{"compound": "CoWP (001)", "space_group": "#62", "system": "13.4 Å slab", "method": "revPBE", "E_vac − EF [eV]": 3.92}
{"compound": "InGaSeTe", "space_group": "#8", "system": "atomically thin sheet, 2 layers thick", "method": "HSE06@PBE", "computed band-gap energy [eV]": 1.36}
{"compound": "CsCl", "space_group": "Pm-3m", "system": "(110) surface, 14.0 Å film", "method": "LDA", "E_vac − E_CBM [eV]": 1.12}
{"compound": "211 MAX phase Zr₂CAl (10-10)", "system": "11.4 Å slab", "method": "r²SCAN", "E_vac − EF [eV]": 3.70}
{"compound": "TiSe (titanium(II) selenide)", "space_group": "#62", "method": "GGA-PBE", "electronic density of states near the Fermi level (within about 0.2 eV) [states/eV per atom]": 0.531}
{"compound": "Pb₆SSe₂Te₃ (010)", "space_group": "#12", "system": "19.9 Å slab", "method": "GGA-PBEsol", "⟨dNN⟩ [Å]": 2.976, "extent of the slab's atomic coordinates along the surface normal [Å]": 17.88, "smallest interatomic separation [Å]": 2.769}
{"compound": "Sb₃V₃N₈", "space_group": "#146", "system": "N-site C (C_N) (next to 3 V), 1-in-16 replacement", "method": "GGA-PBE", "net spin magnetization integrated over the cell [Bohr magnetons]": 0.997, "maximum spin magnetic moment on a single atom [Bohr magnetons]": 0.245}
{"compound": "MgCdIn₄O₈", "space_group": "#216", "method": "revPBE+D3(BJ)", "remark": "doubtful: it includes the strain energy of another functional's geometry", "formation energy [eV atom⁻¹]": -1.62}
{"compound": "TaNS", "space_group": "#129", "method": "r²SCAN", "incompressibility [GPa]": 222}
{"compound": "Zr₂Sn₂S₅Se₃", "space_group": "#6", "method": "PET-OMAD-S+D3(BJ) (machine-learned potential)", "formation energy [eV atom⁻¹]": -0.97}
{"compound": "InGa₃As₂Sb₂", "space_group": "#6", "method": "GGA-PBEsol", "formation energy [eV atom⁻¹]": -0.16}
{"compound": "L12 VIr₃ (111)", "system": "11.0 Å slab", "method": "PET-MAD-S 1.6 (machine-learned potential)", "surface energy γ [J/m^2]": 2.76}
{"compound": "Cs3KCl4", "space_group": "Pm-3m", "method": "rSCAN", "remark": "doubtful: it includes the strain energy of another functional's geometry", "energy relative to the composition-weighted average of KCl and CsCl in their Fm-3m forms [meV per atom]": 30.32}
{"compound": "Ga₄Te₂SeS", "space_group": "#8", "system": "atomically thin sheet, 1L", "method": "PBE+D3(BJ)", "cleavage energy [J/m^2]": 0.30}
{"compound": "Ba2Mg4Pb3Sb", "space_group": "P-4m2", "method": "r²SCAN+rVV10", "remark": "doubtful: it includes the strain energy of another functional's geometry", "energy relative to the composition-weighted average of BaMg₂Pb₂ and BaMg₂Sb₂ in their P4/nmm forms [meV per atom]": 5.869}
{"compound": "Cd₂ZnSeTe₂ (010)", "space_group": "#44", "system": "10.9 Å slab", "method": "GGA-PBE", "valence band maximum below the vacuum level [eV]": 5.10}
{"compound": "Ag (metallic silver)", "system": "(0001) slab, thickness ~7 Å, In replacing the outermost Ag atoms", "method": "r²SCAN", "remark": "doubtful", "electronic density of states near the Fermi level (within about 0.2 eV) [states/eV per atom]": 0.291}
{"compound": "InGaP₂", "space_group": "#38", "method": "r²SCAN", "harmonic mean of the directional hole effective masses [m_e]": 0.209}
{"compound": "CdMn₃Se₄", "space_group": "#156", "system": "biaxially strained by +2.4% in the (0001) plane", "method": "SCAN", "maximum spin magnetic moment on a single atom [Bohr magnetons]": 4.505}
{"compound": "Pt2Mo-type VNi₂ (001)", "space_group": "#71", "system": "7.5 Å slab", "method": "PET-OMat-S (machine-learned potential)", "surface energy γ [J/m^2]": 2.52}
{"compound": "InAlP₂ (11-20)", "space_group": "#156", "system": "4.0 Å slab", "method": "HSE", "E_vac − E_CBM [eV]": 3.42}
{"compound": "Hf₄TlSn₂", "space_group": "#65", "method": "GGA-PBEsol", "electronic density of states near the Fermi level (within about 0.4 eV) [states/eV per atom]": 0.539, "energy relative to the composition-weighted average of Hf₄Tl₃ and Hf₄Sn₃ in their P6/mmm forms [meV per atom]": -7.096}
{"compound": "Si9C", "space_group": "Imm2", "method": "GGA-PBEsol", "a-axis lattice constant [Å]": 3.666, "b [Å]": 18.57, "lattice constant c [Å]": 5.200, "density ρ [g/cm^3]": 2.484, "⟨dNN⟩ [Å]": 2.174, "smallest interatomic separation [Å]": 1.916}
{"compound": "CuO (copper monoxide)", "space_group": "#131", "system": "(101) face, 10.2 Å slab", "method": "GGA-PBE", "E_vac − EF [eV]": 5.41, "lab value": "CuO (C2/c): work function 5.34 eV (photoelectric threshold of semiconductor, surface possibly not fully clean)"}